Crystal	Case	Method	Remark	Result
Cs + Ta system (two neutral atoms in free space)	state: lowest found, energy reference: free atoms	scalar-relativistic Hartree-Fock	not checked against measurements; lacks spin-orbit coupling, which matters here	interaction energy ΔE_int at 1.2 Å 147.4 eV; interaction energy ΔE_int at 1.3 Å 101.5 eV; interaction energy ΔE_int at 1.4 Å 70.10 eV; interaction energy ΔE_int at 1.5 Å 48.45 eV; interaction energy ΔE_int at 1.6 Å 33.80 eV; interaction energy ΔE_int at 1.8 Å 16.77 eV
Cu + Mo system (two neutral atoms in free space)	state: lowest found, energy reference: free atoms	scalar-relativistic PBE0	not checked against measurements	interaction energy ΔE_int at 2.2 Å -1.059 eV
K + Au system (two neutral atoms in free space)	state: lowest found, energy reference: free atoms	scalar-relativistic MP2	not checked against measurements; less sure, as one determinant describes the pair poorly	interaction energy ΔE_int at 0.5 Å 2058.9 eV
neutral O atom interacting with a second neutral O atom in vacuum	state: lowest found, energy reference: free atoms	scalar-relativistic CCSD(T)	not checked against measurements; the basis may hold a barely bound electron too tightly	interaction energy ΔE_int at 0.7 Å 37.28 eV
Cr + Xe system (two neutral atoms in free space)	state: lowest found, energy reference: free atoms	scalar-relativistic ωB97M-V	not checked against measurements	interaction energy ΔE_int at 0.3 Å 8155.6 eV; interaction energy ΔE_int at 0.35 Å 5519.3 eV; interaction energy ΔE_int at 0.4 Å 3888.9 eV; interaction energy ΔE_int at 0.45 Å 2815.1 eV; interaction energy ΔE_int at 0.5 Å 2045.4 eV; interaction energy ΔE_int at 0.6 Å 1110.5 eV
Te + Xe system (two neutral atoms in free space)	state: lowest found, energy reference: free atoms	scalar-relativistic r2SCAN	not checked against measurements	interaction energy ΔE_int at 2.4 Å 1.870 eV; interaction energy ΔE_int at 2.6 Å 1.076 eV; interaction energy ΔE_int at 2.8 Å 0.862 eV; interaction energy ΔE_int at 3 Å 0.454 eV; interaction energy ΔE_int at 3.25 Å 0.165 eV; interaction energy ΔE_int at 3.5 Å 0.042 eV
Li + Xe system (two neutral atoms in free space)	state: lowest found, energy reference: free atoms	scalar-relativistic CCSD(T)	not checked against measurements	interaction energy ΔE_int at 1 Å 46.63 eV; interaction energy ΔE_int at 1.1 Å 33.58 eV; interaction energy ΔE_int at 1.2 Å 24.38 eV; interaction energy ΔE_int at 1.3 Å 17.67 eV; interaction energy ΔE_int at 1.4 Å 12.73 eV; interaction energy ΔE_int at 1.5 Å 9.107 eV
Hg + Pb system (two neutral atoms in free space)	state: lowest found, energy reference: free atoms	scalar-relativistic MP2	not checked against measurements; lacks spin-orbit coupling, which matters here	interaction energy ΔE_int at 2 Å 4.978 eV; interaction energy ΔE_int at 2.2 Å 1.564 eV; interaction energy ΔE_int at 2.4 Å 0.185 eV; interaction energy ΔE_int at 2.6 Å -0.322 eV; interaction energy ΔE_int at 2.8 Å -0.461 eV
P + Ti system (two neutral atoms in free space)	state: lowest found, energy reference: free atoms	scalar-relativistic r2SCAN	not checked against measurements; r2SCAN's free Ti atom has a configuration that isn't the lowest in CCSD(T)	interaction energy ΔE_int at 0.8 Å 183.7 eV; interaction energy ΔE_int at 0.9 Å 113.5 eV; interaction energy ΔE_int at 1 Å 69.38 eV; interaction energy ΔE_int at 1.1 Å 43.03 eV; interaction energy ΔE_int at 1.2 Å 27.24 eV; interaction energy ΔE_int at 1.3 Å 16.80 eV
Ne + Pb system (two neutral atoms in free space)	state: lowest found, energy reference: free atoms	scalar-relativistic MP2	not checked against measurements	interaction energy ΔE_int at 0.8 Å 261.7 eV
an isolated pair of neutral P and Te atoms	lowest electronic state found, relative to the separate atoms	scalar-relativistic Hartree-Fock	not checked against measurements	interaction energy ΔE_int at 2 Å 0.299 eV; interaction energy ΔE_int at 2.2 Å -0.758 eV
Ga + Ta system (two neutral atoms in free space)	state: lowest found, energy reference: free atoms	scalar-relativistic MP2	not checked against measurements; lacks spin-orbit coupling, which matters here; less sure, as one determinant describes the pair poorly	interaction energy ΔE_int at 1.8 Å 3.963 eV
Ca + Cd system (two neutral atoms in free space)	state: lowest found, energy reference: free atoms	scalar-relativistic LDA	not checked against measurements	interaction energy ΔE_int at 2 Å 4.155 eV; interaction energy ΔE_int at 2.2 Å 2.301 eV; interaction energy ΔE_int at 2.4 Å 1.201 eV; interaction energy ΔE_int at 2.6 Å 0.477 eV; interaction energy ΔE_int at 2.8 Å 0.071 eV; interaction energy ΔE_int at 3 Å -0.143 eV
neutral Mg atom interacting with a second neutral Mg atom in vacuum	state: lowest found, energy reference: free atoms	scalar-relativistic Hartree-Fock	not checked against measurements	interaction energy ΔE_int at 1.4 Å 12.79 eV; interaction energy ΔE_int at 1.5 Å 10.24 eV; interaction energy ΔE_int at 1.6 Å 8.270 eV; interaction energy ΔE_int at 1.8 Å 5.405 eV; interaction energy ΔE_int at 2 Å 3.534 eV; interaction energy ΔE_int at 2.2 Å 2.377 eV
S + Hf system (two neutral atoms in free space)	state: lowest found, energy reference: free atoms	scalar-relativistic LDA	not checked against measurements; lacks spin-orbit coupling, which matters here	interaction energy ΔE_int at 1.5 Å 7.567 eV; interaction energy ΔE_int at 1.6 Å 1.632 eV; interaction energy ΔE_int at 1.8 Å -4.841 eV; interaction energy ΔE_int at 2 Å -7.171 eV
an isolated pair of neutral Ni and As atoms	lowest electronic state found, relative to the separate atoms	scalar-relativistic r2SCAN	not checked against measurements	interaction energy ΔE_int at 0.6 Å 807.0 eV; interaction energy ΔE_int at 0.7 Å 467.7 eV; interaction energy ΔE_int at 0.8 Å 277.0 eV; interaction energy ΔE_int at 0.9 Å 164.2 eV; interaction energy ΔE_int at 1 Å 96.10 eV; interaction energy ΔE_int at 1.1 Å 56.84 eV
Ti + Os system (two neutral atoms in free space)	state: lowest found, energy reference: free atoms	scalar-relativistic r2SCAN	not checked against measurements; r2SCAN's free Ti atom has a configuration that isn't the lowest in CCSD(T); lacks spin-orbit coupling, which matters here	interaction energy ΔE_int at 1.6 Å -2.130 eV; interaction energy ΔE_int at 1.8 Å -4.936 eV
P + K system (two neutral atoms in free space)	state: lowest found, energy reference: free atoms	scalar-relativistic PBE0	not checked against measurements	interaction energy ΔE_int at 1.6 Å 6.949 eV; interaction energy ΔE_int at 1.8 Å 3.452 eV; interaction energy ΔE_int at 2 Å 1.778 eV; interaction energy ΔE_int at 2.2 Å 0.354 eV; interaction energy ΔE_int at 2.4 Å -0.509 eV; interaction energy ΔE_int at 2.6 Å -0.969 eV
Li + Ta system (two neutral atoms in free space)	state: lowest found, energy reference: free atoms	scalar-relativistic LDA	not checked against measurements; lacks spin-orbit coupling, which matters here	interaction energy ΔE_int at 2.2 Å -1.320 eV
an isolated pair of neutral Nb and Te atoms	lowest electronic state found, relative to the separate atoms	scalar-relativistic MP2	not checked against measurements	interaction energy ΔE_int at 1.4 Å 51.63 eV; interaction energy ΔE_int at 1.5 Å 33.69 eV; interaction energy ΔE_int at 1.6 Å 21.15 eV; interaction energy ΔE_int at 1.8 Å 6.182 eV; interaction energy ΔE_int at 2 Å -0.541 eV; interaction energy ΔE_int at 2.2 Å -3.243 eV
Ca + Ti system (two neutral atoms in free space)	state: lowest found, energy reference: free atoms	scalar-relativistic MP2	not checked against measurements	interaction energy ΔE_int at 1.2 Å 35.16 eV; interaction energy ΔE_int at 1.3 Å 23.38 eV; interaction energy ΔE_int at 1.4 Å 15.82 eV; interaction energy ΔE_int at 1.5 Å 10.81 eV; interaction energy ΔE_int at 1.6 Å 7.216 eV; interaction energy ΔE_int at 1.8 Å 3.356 eV
Na + Cl system (two neutral atoms in free space)	state: lowest found, energy reference: free atoms	scalar-relativistic PBE0	not checked against measurements	interaction energy ΔE_int at 0.9 Å 68.14 eV; interaction energy ΔE_int at 1 Å 46.16 eV; interaction energy ΔE_int at 1.1 Å 32.25 eV; interaction energy ΔE_int at 1.2 Å 22.63 eV; interaction energy ΔE_int at 1.3 Å 15.36 eV; interaction energy ΔE_int at 1.4 Å 9.679 eV
an isolated pair of neutral F and Se atoms	lowest electronic state found, relative to the separate atoms	scalar-relativistic PBE0	not checked against measurements	interaction energy ΔE_int at 1 Å 38.78 eV; interaction energy ΔE_int at 1.1 Å 20.12 eV; interaction energy ΔE_int at 1.2 Å 9.341 eV; interaction energy ΔE_int at 1.3 Å 3.156 eV; interaction energy ΔE_int at 1.4 Å -0.323 eV; interaction energy ΔE_int at 1.5 Å -2.191 eV
Cs + Hg system (two neutral atoms in free space)	state: lowest found, energy reference: free atoms	scalar-relativistic LDA	not checked against measurements	interaction energy ΔE_int at 0.4 Å 9197.6 eV; interaction energy ΔE_int at 0.45 Å 6449.0 eV; interaction energy ΔE_int at 0.5 Å 4679.4 eV; interaction energy ΔE_int at 0.6 Å 2615.7 eV; interaction energy ΔE_int at 0.7 Å 1516.7 eV; interaction energy ΔE_int at 0.8 Å 923.5 eV